DFT results

Q: What does PBEsol give for Rb2NaCaF6 (Fm-3m) (at 12 GPa)?
A: The minimum optical phonon frequency ω_min at the Γ point (imaginary modes negative) is -68.99 cm-1.